compound & symmetry & case & functional & result & experiment \\
\hline
monoclinic Ca$_2$RhSi & P2$_1$/c, No. 14 & - & r²SCAN & theoretical density 3.68 g/cm^3; energy relative to competing phases 164 meV atom⁻¹; cohesive energy E$_c$ 4.11 eV per atom; N(E$_F$) 0.55 per eV per atom & - \\
CaReO3 & R-3c & - & r²SCAN & theoretical density 7.73 g/cm^3; energy relative to competing phases 67 meV atom⁻¹; cohesive energy E$_c$ 5.92 eV per atom & - \\
tetragonal La$_2$NiCuAl$_6$ & I4$_1$md, No. 109 & - & r²SCAN & theoretical density 4.80 g/cm^3; cohesive energy E$_c$ 4.34 eV per atom; N(E$_F$) 0.386 per eV per atom & - \\
Cu4O3 & I41/amd & - & r²SCAN & theoretical density 6.06 g/cm^3; cohesive energy E$_c$ 4.09 eV per atom & density = 6.04 g/cm³ (paramelaconite, tetragonal) \\
cubic MgTiNi$_2$ & Fm$\bar{3}$m, No. 225 & - & r²SCAN & theoretical density 5.91 g/cm^3; energy relative to competing phases 78 meV atom⁻¹; cohesive energy E$_c$ 4.19 eV per atom; N(E$_F$) 0.74 per eV per atom & - \\
monoclinic Zn$_4$PF$_5$ & P2, No. 3 & - & r2SCAN+rVV10 & theoretical density 4.94 g/cm^3; energy relative to competing phases 33 meV atom⁻¹; cohesive energy E$_c$ 3.47 eV per atom & - \\
cubic PaSn & Fm$\bar{3}$m, No. 225 & ISPIN = 1 & r2SCAN+rVV10 & theoretical density 9.90 g/cm^3; cohesive energy E$_c$ 5.21 eV per atom; N(E$_F$) 1.887 per eV per atom & - \\
BiPO4 & I41/a & - & r²SCAN & theoretical density 7.16 g/cm^3; energy relative to competing phases 45 meV atom⁻¹; cohesive energy E$_c$ 4.88 eV per atom & BiPO4 (P21/m): density = 6.323 g/cm³ \\
monoclinic boron arsenate & Cc, No. 9 & - & r2SCAN+rVV10 & theoretical density 3.60 g/cm^3; energy relative to competing phases 17 meV atom⁻¹; cohesive energy E$_c$ 5.31 eV per atom & BAsO4 (tetragonal, I-4): density = 3.64 g/cm³ (298 K) \\
monoclinic TiAgAu$_2$P$_5$ & Pm, No. 6 & - & r2SCAN+rVV10 & theoretical density 7.53 g/cm^3; energy relative to competing phases 119 meV atom⁻¹; cohesive energy E$_c$ 3.98 eV per atom; N(E$_F$) 0.26 per eV per atom & - \\
AgFe2SnC2O4F12 & C2/m & - & r2SCAN+rVV10 & theoretical density 3.44 g/cm^3; energy relative to competing phases 34 meV atom⁻¹; cohesive energy E$_c$ 4.55 eV per atom & - \\
rhombohedral Y$_4$InN$_5$ & R$\bar{3}$m, No. 166 & - & r²SCAN & theoretical density 6.31 g/cm^3; energy relative to competing phases 33 meV atom⁻¹; cohesive energy E$_c$ 5.84 eV per atom & - \\